Simulation summary

trigonal InAl₂BP₄ (P3m1), uniaxial strain ∥ [0001]: +1.5%, transverse dimensions constant by GFN1-xTB (tight binding) => lowest optical phonon at the zone centre (negative if imaginary) 45.40 cm⁻¹
NiAs-type AlAs (P63/mmc) by BLYP => lowest optical phonon at the zone centre (negative if imaginary) 66.43 cm⁻¹